Relaxed structures from a DFT study of CH3 adsorbed on Al-terminated RuAl(100) precovered with 13.0 F per nm²

They can include metastable forms and reference structures, such as a clean host or a free molecule. Learned potentials proposed many of the starting structures, and made any amorphous part.

A slab (Al48CF14H3Ru36), relaxed in rev-vdW-DF2 with the first 48 atoms held:
102
Lattice="10.7907 0 0 -4.1503 9.9606 0 0 0 25" pbc="T T F"
Al 0 0 6
Al 4.15 0.83 6
Al 8.3 1.66 6
Al 1.66 2.49 6
Al 5.81 3.32 6
Al -0.83 4.15 6
Al 3.32 4.98 6
Al 7.471 5.81 6
Al 0.83 6.64 6
Al 4.98 7.471 6
Al -1.66 8.3 6
Al 2.49 9.131 6
Ru 2.075 0.415 7.496
Ru 6.225 1.245 7.496
Ru -0.415 2.075 7.496
Ru 3.735 2.905 7.496
Ru 7.886 3.735 7.496
Ru 1.245 4.565 7.496
Ru 5.395 5.395 7.496
Ru -1.245 6.225 7.496
Ru 2.905 7.056 7.496
Ru 7.055 7.886 7.496
Ru 0.415 8.716 7.496
Ru 4.565 9.546 7.496
Al 0 0 8.993
Al 4.15 0.83 8.993
Al 8.3 1.66 8.993
Al 1.66 2.49 8.993
Al 5.81 3.32 8.993
Al -0.83 4.15 8.993
Al 3.32 4.98 8.993
Al 7.471 5.81 8.993
Al 0.83 6.64 8.993
Al 4.98 7.471 8.993
Al -1.66 8.3 8.993
Al 2.49 9.131 8.993
Ru 2.075 0.415 10.489
Ru 6.225 1.245 10.489
Ru -0.415 2.075 10.489
Ru 3.735 2.905 10.489
Ru 7.886 3.735 10.489
Ru 1.245 4.565 10.489
Ru 5.395 5.395 10.489
Ru -1.245 6.225 10.489
Ru 2.905 7.056 10.489
Ru 7.055 7.886 10.489
Ru 0.415 8.716 10.489
Ru 4.565 9.546 10.489
Al 3.301 4.99 11.945
Al 4.174 0.896 11.959
Al 8.338 1.647 11.991
Al 1.686 2.451 11.995
Al 5.812 3.362 11.991
Al -0.805 4.12 11.982
Al 7.428 5.796 11.993
Al 0.816 6.642 12.003
Al 4.965 7.487 11.951
Al -1.713 8.253 11.958
Al 2.487 9.144 12.005
Al -4.107 9.951 11.992
Ru -1.276 6.2 13.45
Ru 2.198 0.33 13.473
Ru 6.241 1.283 13.451
Ru -0.339 2.02 13.508
Ru 3.736 2.997 13.497
Ru 7.916 3.713 13.459
Ru 1.287 4.509 13.482
Ru 5.285 5.464 13.505
Ru 2.896 7.06 13.454
Ru 6.97 7.854 13.504
Ru 0.293 8.796 13.452
Ru 4.637 9.538 13.491
Al -0.81 4.141 14.891
Al 8.311 1.644 15.005
Al 5.9 3.411 14.997
Al 7.413 5.69 15.002
Al 0.74 6.683 14.964
Al 2.414 9.194 14.952
Al 4.471 1.083 15.288
Al 1.82 2.385 15.259
Al 3.088 5.136 15.326
Al 4.755 7.633 15.322
Al -1.775 7.891 15.308
Al -3.98 9.853 15.257
F 0.51 1.464 16.243
F 6.637 4.561 16.247
F 3.005 1.287 16.265
F 1.798 6.096 16.301
F 4.364 6.092 16.319
F -0.284 7.55 16.278
F 3.367 8.462 16.302
F -2.521 9.176 16.276
F 1.211 9.806 16.272
F 5.236 2.439 16.356
F 2.516 3.72 16.366
F -2.716 6.657 16.364
F 5.838 8.702 16.377
F -0.68 4.259 16.566
C 8.255 1.603 16.992
H 9.076 1.015 17.427
H 7.309 1.179 17.359
H 8.347 2.632 17.372

A slab (Al48CF14H3Ru36), relaxed in rev-vdW-DF2 with the first 48 atoms held:
102
Lattice="10.7907 0 0 -4.1503 9.9606 0 0 0 25" pbc="T T F"
Al 0 0 6
Al 4.15 0.83 6
Al 8.3 1.66 6
Al 1.66 2.49 6
Al 5.81 3.32 6
Al -0.83 4.15 6
Al 3.32 4.98 6
Al 7.471 5.81 6
Al 0.83 6.64 6
Al 4.98 7.471 6
Al -1.66 8.3 6
Al 2.49 9.131 6
Ru 2.075 0.415 7.496
Ru 6.225 1.245 7.496
Ru -0.415 2.075 7.496
Ru 3.735 2.905 7.496
Ru 7.886 3.735 7.496
Ru 1.245 4.565 7.496
Ru 5.395 5.395 7.496
Ru -1.245 6.225 7.496
Ru 2.905 7.056 7.496
Ru 7.055 7.886 7.496
Ru 0.415 8.716 7.496
Ru 4.565 9.546 7.496
Al 0 0 8.993
Al 4.15 0.83 8.993
Al 8.3 1.66 8.993
Al 1.66 2.49 8.993
Al 5.81 3.32 8.993
Al -0.83 4.15 8.993
Al 3.32 4.98 8.993
Al 7.471 5.81 8.993
Al 0.83 6.64 8.993
Al 4.98 7.471 8.993
Al -1.66 8.3 8.993
Al 2.49 9.131 8.993
Ru 2.075 0.415 10.489
Ru 6.225 1.245 10.489
Ru -0.415 2.075 10.489
Ru 3.735 2.905 10.489
Ru 7.886 3.735 10.489
Ru 1.245 4.565 10.489
Ru 5.395 5.395 10.489
Ru -1.245 6.225 10.489
Ru 2.905 7.056 10.489
Ru 7.055 7.886 10.489
Ru 0.415 8.716 10.489
Ru 4.565 9.546 10.489
Al 8.303 1.665 11.893
Al 0.826 6.636 11.893
Al 2.504 9.122 11.924
Al -0.018 0.041 11.993
Al 4.207 0.792 12.028
Al 1.607 2.526 12.009
Al 5.816 3.267 11.991
Al -0.834 4.153 11.951
Al 3.276 4.981 11.993
Al 7.505 5.787 12.001
Al 4.93 7.504 12.02
Al -1.609 8.316 11.991
Ru 2.086 0.437 13.447
Ru 3.719 2.887 13.447
Ru 5.38 5.369 13.402
Ru 7.074 7.909 13.401
Ru 6.385 1.153 13.536
Ru -0.56 2.126 13.532
Ru 7.92 3.655 13.473
Ru 1.142 4.68 13.532
Ru -1.157 6.224 13.473
Ru 2.768 7.077 13.518
Ru 0.562 8.604 13.536
Ru 4.493 9.664 13.518
Al 1.627 2.512 14.854
Al 7.393 5.862 14.909
Al 5.084 7.401 14.922
Al 4.178 0.811 14.961
Al 5.729 3.312 14.986
Al 3.39 4.897 15.019
Al -1.683 8.379 14.985
Al -4.046 9.928 15.018
Al -0.993 4.259 15.341
Al 2.75 8.958 15.428
Al 8.357 1.616 15.692
Al 0.893 6.607 15.693
F 4.6 4.118 16.24
F 8.392 5.196 16.232
F 6.256 6.62 16.172
F -2.863 9.11 16.239
F 9.802 0.514 16.344
F 6.896 2.759 16.258
F 2.466 5.698 16.344
F -0.726 7.513 16.258
F 4.138 8.03 16.308
F 1.494 2.602 16.534
F 9.376 2.911 16.502
F 0.09 5.168 16.502
F 7.3 0.37 16.564
F 1.633 8.065 16.564
C 4.171 0.814 16.955
H 3.321 1.434 17.277
H 5.092 1.238 17.378
H -0.108 9.766 17.373

A slab (Al48CF14H3Ru36), relaxed in rev-vdW-DF2 with the first 48 atoms held:
102
Lattice="10.7907 0 0 -4.1503 9.9606 0 0 0 25" pbc="T T F"
Al 0 0 6
Al 4.15 0.83 6
Al 8.3 1.66 6
Al 1.66 2.49 6
Al 5.81 3.32 6
Al -0.83 4.15 6
Al 3.32 4.98 6
Al 7.471 5.81 6
Al 0.83 6.64 6
Al 4.98 7.471 6
Al -1.66 8.3 6
Al 2.49 9.131 6
Ru 2.075 0.415 7.496
Ru 6.225 1.245 7.496
Ru -0.415 2.075 7.496
Ru 3.735 2.905 7.496
Ru 7.886 3.735 7.496
Ru 1.245 4.565 7.496
Ru 5.395 5.395 7.496
Ru -1.245 6.225 7.496
Ru 2.905 7.056 7.496
Ru 7.055 7.886 7.496
Ru 0.415 8.716 7.496
Ru 4.565 9.546 7.496
Al 0 0 8.993
Al 4.15 0.83 8.993
Al 8.3 1.66 8.993
Al 1.66 2.49 8.993
Al 5.81 3.32 8.993
Al -0.83 4.15 8.993
Al 3.32 4.98 8.993
Al 7.471 5.81 8.993
Al 0.83 6.64 8.993
Al 4.98 7.471 8.993
Al -1.66 8.3 8.993
Al 2.49 9.131 8.993
Ru 2.075 0.415 10.489
Ru 6.225 1.245 10.489
Ru -0.415 2.075 10.489
Ru 3.735 2.905 10.489
Ru 7.886 3.735 10.489
Ru 1.245 4.565 10.489
Ru 5.395 5.395 10.489
Ru -1.245 6.225 10.489
Ru 2.905 7.056 10.489
Ru 7.055 7.886 10.489
Ru 0.415 8.716 10.489
Ru 4.565 9.546 10.489
Al 10.78 0.016 11.896
Al 5.838 3.319 11.928
Al 3.302 4.984 11.896
Al -1.648 8.275 11.928
Al 4.113 0.855 12.023
Al 8.287 1.651 11.971
Al 1.695 2.467 12.032
Al -0.801 4.131 12.006
Al 7.431 5.837 12.029
Al 0.834 6.656 11.971
Al 4.993 7.462 11.992
Al 2.493 9.129 12.029
Ru 1.975 0.26 13.522
Ru 6.194 1.303 13.485
Ru -0.416 1.992 13.472
Ru 3.84 3.057 13.522
Ru 7.88 3.715 13.456
Ru 1.322 4.598 13.473
Ru 5.27 5.305 13.491
Ru -1.229 6.238 13.456
Ru 2.921 6.971 13.479
Ru 7.09 8.036 13.492
Ru 0.35 8.722 13.485
Ru 4.65 9.563 13.479
Al -0.814 4.139 14.844
Al 2.493 9.129 14.826
Al 7.467 5.813 14.93
Al 4.117 0.852 14.982
Al 8.248 1.656 15.049
Al 1.674 2.481 14.977
Al 0.814 6.691 15.049
Al 4.982 7.468 15.027
Al 6.011 3.419 15.345
Al -1.674 8.079 15.346
Al -0.01 0.046 15.689
Al 3.273 4.969 15.69
F 0.851 1.549 16.324
F 7.029 2.245 16.331
F 2.217 3.596 16.326
F 6.855 4.768 16.279
F 4.331 6.35 16.346
F -2.592 6.78 16.279
F -0.198 7.589 16.331
F 5.764 8.499 16.346
F 9.275 0.943 16.365
F 4.599 3.831 16.418
F 1.866 6.014 16.365
F -2.599 9.223 16.419
F -0.812 4.137 16.527
F 2.624 9.042 16.506
C 4.118 0.855 16.975
H 5.046 1.307 17.353
H 3.263 1.406 17.39
H -0.059 9.785 17.354

A slab (Al48F14Ru36), relaxed in rev-vdW-DF2 with the first 48 atoms held:
98
Lattice="10.7907 0 0 -4.1503 9.9606 0 0 0 25" pbc="T T F"
Al 0 0 6
Al 4.15 0.83 6
Al 8.3 1.66 6
Al 1.66 2.49 6
Al 5.81 3.32 6
Al -0.83 4.15 6
Al 3.32 4.98 6
Al 7.471 5.81 6
Al 0.83 6.64 6
Al 4.98 7.471 6
Al -1.66 8.3 6
Al 2.49 9.131 6
Ru 2.075 0.415 7.496
Ru 6.225 1.245 7.496
Ru -0.415 2.075 7.496
Ru 3.735 2.905 7.496
Ru 7.886 3.735 7.496
Ru 1.245 4.565 7.496
Ru 5.395 5.395 7.496
Ru -1.245 6.225 7.496
Ru 2.905 7.056 7.496
Ru 7.055 7.886 7.496
Ru 0.415 8.716 7.496
Ru 4.565 9.546 7.496
Al 0 0 8.993
Al 4.15 0.83 8.993
Al 8.3 1.66 8.993
Al 1.66 2.49 8.993
Al 5.81 3.32 8.993
Al -0.83 4.15 8.993
Al 3.32 4.98 8.993
Al 7.471 5.81 8.993
Al 0.83 6.64 8.993
Al 4.98 7.471 8.993
Al -1.66 8.3 8.993
Al 2.49 9.131 8.993
Ru 2.075 0.415 10.489
Ru 6.225 1.245 10.489
Ru -0.415 2.075 10.489
Ru 3.735 2.905 10.489
Ru 7.886 3.735 10.489
Ru 1.245 4.565 10.489
Ru 5.395 5.395 10.489
Ru -1.245 6.225 10.489
Ru 2.905 7.056 10.489
Ru 7.055 7.886 10.489
Ru 0.415 8.716 10.489
Ru 4.565 9.546 10.489
Al 10.781 0.011 11.899
Al 5.831 3.317 11.945
Al 3.306 4.985 11.899
Al -1.649 8.283 11.945
Al 4.118 0.851 11.98
Al 8.291 1.656 11.967
Al 1.687 2.473 12.024
Al -0.797 4.128 12.006
Al 7.437 5.833 12.025
Al 0.83 6.651 11.966
Al 4.987 7.466 11.995
Al 2.5 9.124 12.026
Ru 1.946 0.291 13.534
Ru 6.217 1.291 13.482
Ru -0.417 1.986 13.482
Ru 3.8 3.071 13.534
Ru 7.888 3.718 13.459
Ru 1.326 4.601 13.482
Ru 5.29 5.325 13.486
Ru -1.228 6.23 13.459
Ru 2.915 6.968 13.487
Ru 7.08 8.01 13.486
Ru 0.37 8.706 13.482
Ru 4.65 9.57 13.487
Al 4.097 0.865 14.681
Al 2.497 9.127 14.84
Al -0.813 4.139 14.85
Al 7.476 5.808 14.937
Al 1.644 2.501 15.016
Al 4.983 7.468 15.021
Al 8.248 1.665 15.063
Al 0.805 6.687 15.064
Al 6.015 3.413 15.326
Al -1.667 8.078 15.326
Al 0.009 0.053 15.693
Al 3.274 4.949 15.694
F 7 2.227 16.334
F 6.846 4.765 16.278
F 4.344 6.329 16.339
F -2.594 6.789 16.279
F -0.192 7.623 16.333
F 5.789 8.495 16.339
F 9.28 0.938 16.367
F 0.859 1.546 16.369
F 2.223 3.589 16.371
F 4.603 3.784 16.414
F 1.872 6.012 16.367
F -2.554 9.237 16.415
F -0.803 4.131 16.535
F 2.557 9.087 16.525
